DFT results

LaPdSiN in No. 129 by r²SCAN → closest Si–N contact distance 1.74 angstrom, closest Pd–Si contact distance 2.42 angstrom, closest La–N contact distance 2.43 angstrom